Sr2Mn2O5 (Pbam), -0.75% biaxial strain in the (010) plane by MACE-MPA-0 (machine-learned potential) (remark: not the ground state) => total energy per atom referenced to zero strain 0.695 meV atom⁻¹, mean in-plane stress (negative in compression) -1.120 GPa
CdCl2, two-dimensional crystal, uniaxial strain εyy = +2%, y in-plane and ⊥ shortest lattice vector by LDA => total energy per atom referenced to zero strain 1.428 meV atom⁻¹, uniaxial stress (tension positive) 0.550 N/m
rhombohedral CdSeTeZn (R3m), +1% uniaxial deformation along [1-100] by PBEsol => total energy per atom referenced to zero strain 0.413 meV atom⁻¹, applied uniaxial stress (σ > 0 for tension) 0.557 GPa
rhombohedral AlB4N4P (R3m), +0.75% isotropic strain within the (0001) plane by GFN1-xTB (tight binding) => total energy per atom referenced to zero strain 1.168 meV atom⁻¹, mean in-plane stress (negative in compression) 3.286 GPa